1. an NbOI2-type monolayer of TaOFCl (F above, Cl below), relaxed from a polar start: LDA (remark: not checked against measurements; it has no polar well) E_VBM − E_vac (top side) -6.175 eV, conduction band edge with respect to the vacuum level above the slab -5.797 eV
2. 6-layer WS2 polytype stacked AbA CaC BcB CaC AbA BcB (anion sites in capitals, lettered from the bottom), stacking listed bottom to top, anions in uppercase: LDA (remark: not checked against measurements) E_VBM − E_vac (top side) -5.392 eV, conduction band edge with respect to the vacuum level above the slab -4.495 eV
3. AbA BcB-stacked Janus bilayer WSSe (Se-W-S/S-W-Se), ε_biaxial = +4%, registry given bottom first, anions in caps: r2SCAN+rVV10 (remark: not checked against measurements) valence band edge E_v at the zone centre relative to the vacuum above the top surface -4.641 eV, wavefunction weight on layer 1 from the bottom at the valence band edge E_v 46 %, wavefunction weight on layer 2 from the bottom at the valence band edge E_v 54 %, CB edge position (K point) vs. top vacuum level -4.218 eV, layer-projected weight of the conduction band minimum (CBM) on layer 1 from the bottom 100 %, layer-projected weight of the conduction band minimum (CBM) on layer 2 from the bottom 0.00 %
4. a bilayer of GaSe-type GaInS2 (S-Ga-In-S from the bottom) on SnS2 in AbC BaaB stacking, sites lettered from the bottom, anions in capitals, strained to a common lattice: LDA (remark: not checked against measurements) E_VBM − E_vac (top side) -6.657 eV, conduction band edge with respect to the vacuum level above the slab -5.880 eV
5. bilayer of BiTeBr (Te-Bi-Br from the bottom) in AbC AbC stacking, stacking listed bottom to top, anions in uppercase: optB86b-vdW (remark: not checked against measurements) E_VBM − E_vac (top side) -6.628 eV, conduction band edge with respect to the vacuum level above the slab -5.634 eV
6. a bilayer of GaSe-type GaInSe2 (Se-In-Ga-Se from the bottom) on GaSe-type GaInSe2 (Se-Ga-In-Se from the bottom) in AbbA BaaB stacking, sites lettered from the bottom, anions in capitals: HSE06 on r2SCAN+rVV10 geometries (remark: not checked against measurements) VB maximum position w.r.t. the vacuum above the slab (at 0.18 of the Γ→K segment) -5.980 eV, wavefunction weight on layer 1 from the bottom at the valence band edge E_v 50 %, wavefunction weight on layer 2 from the bottom at the valence band edge E_v 50 %, E_C(Γ) − E_vac,top -4.042 eV, layer-projected weight of the conduction band minimum (CBM) on layer 1 from the bottom 50 %, layer-projected weight of the conduction band minimum (CBM) on layer 2 from the bottom 50 %
7. SnS2 monolayer supported on a polar α-In2Se3-like In2Te3 monolayer, (2×2)/(√3×√3)R30° supercell, polar layer strained to match, polarization pointing away from SnS2 on its octahedral side: rev-vdW-DF2 (remark: not checked against measurements; rough, as the gap is nearly or fully closed) E_VBM − E_vac (top side) -5.581 eV, conduction band edge with respect to the vacuum level above the slab -5.518 eV
8. 5-layer stack of H-MoTe2 in AbA BcB CaC AbA CaC stacking, stacking listed bottom to top, anions in uppercase: LDA (remark: not checked against measurements) E_VBM − E_vac (top side) -4.970 eV, conduction band edge with respect to the vacuum level above the slab -4.254 eV